We ran r2SCAN on the 11 non-hydroxyl O atoms (those within 4 Å of the defect) at interstitial H (charge -1; as a hydroxyl; nearest metals Ga at 2.3 Å, Zn at 2.4 Å, Zn at 2.7 Å, In at 2.8 Å and Ga at 2.8 Å) in amorphous In-Ga-Zn oxide (In:Ga:Zn = 1:3:2) (remark: not checked against measurements; a learned potential made the glass; metals trap two of the electrons, and in HSE06 such forms are almost never as stable as charge +1; includes a lasting rearrangement of the glass; without the cell's charged background, about 0.2 eV higher per unit of positive charge) and found that its average initial-state O 1s core-level binding energy shift relative to the same atoms in the defect-free structure is 0.14 eV. We ran r2SCAN on the 15 O atoms (those within 4 Å of the defect) at an O vacancy holding one H (charge -1; as H on metal; the missing O was bonded to 1 In and 2 Ga; nearest metals Ga at 1.6 Å, In at 1.7 Å, Ga at 2.1 Å, In at 3.5 Å and In at 3.6 Å) in amorphous mixed oxide of indium, gallium and zinc in the atomic proportions 4:1:1 (remark: not checked against measurements; a learned potential made the glass; it may ionize in a larger cell; metals trap two of the electrons, and in HSE06 such forms are almost never as stable as charge +1; without the cell's charged background, about 0.2 eV higher per unit of positive charge) and found that its average initial-state O 1s core-level binding energy shift relative to the same atoms in the defect-free structure is -0.09 eV. When the 102 O atoms in amorphous gallium-zinc oxide (5:1 Ga:Zn) (quenched sample no. 6, free of defects) is calculated with r2SCAN (remark: not checked against measurements; a learned potential made the glass), the initial-state O 1s BE shift vs. the overall O mean, averaged over the 28 atoms with 2 Ga and 1 Zn nearest neighbors is -0.15 eV, the initial-state O 1s BE shift vs. the overall O mean, averaged over the 3 atoms with 2 Ga and 2 Zn nearest neighbors is -0.11 eV, the O 1s XPS binding energy shift from the all-O average (initial-state approximation, mean of the 60 sites coordinated to 3 Ga) is 0.14 eV, the initial-state O 1s BE shift vs. the overall O mean, averaged over the 3 atoms with 3 Ga and 1 Zn nearest neighbors is -0.01 eV and the initial-state O 1s BE shift vs. the overall O mean, averaged over the 5 atoms with 1 Ga and 2 Zn nearest neighbors is -0.52 eV. When the 12 O atoms (those within 4 Å of the defect) at an O vacancy (charge +2; the missing O was bonded to 2 In, 1 Ga and 1 Zn; nearest metals In at 1.9 Å, Ga at 2.0 Å, In at 2.6 Å, In at 2.9 Å and Zn at 3.2 Å) in amorphous mixed oxide of indium, gallium and zinc in the atomic proportions 3:1:2 is calculated with r2SCAN (remark: not checked against measurements; a learned potential made the glass; includes a lasting rearrangement of the glass; without the cell's charged background, about 0.2 eV higher per unit of positive charge), the average initial-state O 1s core-level binding energy shift relative to the same atoms in the defect-free structure is 0.11 eV. When the 16 O atoms (those within 4 Å of the defect) at an O vacancy holding two H (charge 0; as two H on metals; the missing O was bonded to 3 Ga; nearest metals Ga at 1.6 Å, Ga at 2.0 Å, Ga at 2.1 Å, Ga at 3.0 Å and Ga at 3.6 Å) in non-crystalline Ga₂O₃ is calculated with r2SCAN (remark: not checked against measurements; a learned potential made the glass), the average initial-state O 1s core-level binding energy shift relative to the same atoms in the defect-free structure is 0.02 eV. We ran r2SCAN on the 13 O atoms (those within 4 Å of the defect) at an O vacancy (charge 0; the missing O was bonded to 3 Zn; nearest metals Zn at 1.6 Å, Zn at 1.7 Å, Zn at 2.1 Å, Zn at 3.0 Å and Zn at 3.0 Å) in amorphous mixed oxide of indium, gallium and zinc in the atomic proportions 1:1:4 (remark: not checked against measurements; a learned potential made the glass) and found that its average initial-state O 1s core-level binding energy shift relative to the same atoms in the defect-free structure is 0.07 eV. We ran r2SCAN on the 19 O atoms (those within 4 Å of the defect) at an O vacancy with one H 4.0 Å away (charge -1; as H on metal; the missing O was bonded to 2 In and 1 Ga; the metals nearest to the vacant site are Zn at 1.7 Å, In at 2.0 Å, In at 2.5 Å, Zn at 3.0 Å and Ga at 3.5 Å) in a-InGaZnO₄ (cooling rate 270 K/ps) (remark: not checked against measurements; a learned potential made the glass; it may ionize in a larger cell; metals trap two of the electrons, and in HSE06 such forms are almost never as stable as charge +1; without the cell's charged background, about 0.2 eV higher per unit of positive charge) and found that its average initial-state O 1s core-level binding energy shift relative to the same atoms in the defect-free structure is -0.14 eV. We ran r2SCAN on the 11 O atoms (those within 4 Å of the defect) at an O vacancy holding one H (charge -1; as H on metal; the missing O was bonded to 2 In and 1 Ga; nearest metals In at 1.9 Å, In at 2.0 Å, Ga at 2.8 Å, In at 3.4 Å and In at 3.4 Å) in amorphous In-Ga oxide (In:Ga = 2:1) (remark: not checked against measurements; a learned potential made the glass; it may ionize in a larger cell; metals trap two of the electrons, and in HSE06 such forms are almost never as stable as charge +1; includes a lasting rearrangement of the glass; without the cell's charged background, about 0.2 eV higher per unit of positive charge) and found that its average initial-state O 1s core-level binding energy shift relative to the same atoms in the defect-free structure is -0.28 eV.